Calculated properties

r2SCAN meta-GGA gives Cs3NaMoWO8 (P3m1) (+0.5% biaxial strain in the (0001) plane) an atomic volume of 20.7 Å3/atom.